Simulation summary

The 18 Ga atoms in amorphous In-Ga-O with In:Ga = 3:1 (no defects, quench #1) was studied in r2SCAN with semicore states (remark: such values missed their lab check; a learned potential made the glass), where its ⁷¹Ga C_Q magnitude averaged over all sites equals 19.1 MHz, its mean absolute ⁷¹Ga quadrupolar coupling constant C_Q over the 8 sites coordinated by 4 O atoms equals 22.4 MHz and its mean absolute ⁷¹Ga quadrupolar coupling constant C_Q over the 10 sites coordinated by 5 O atoms equals 16.5 MHz.
Within LAK on r2SCAN geometries, the 24 Ga atoms in amorphous InGaZnO4 of low density (4.75 g/cm³) (defect-free, quenched sample 5) (remark: such values missed their lab check; a learned potential made the glass) is found to have a ⁷¹Ga C_Q magnitude averaged over all sites of 16.8 MHz, a mean absolute ⁷¹Ga quadrupolar coupling constant C_Q over the 20 sites coordinated by 4 O atoms of 17.6 MHz and a mean absolute ⁷¹Ga quadrupolar coupling constant C_Q over the 4 sites coordinated by 5 O atoms of 12.3 MHz.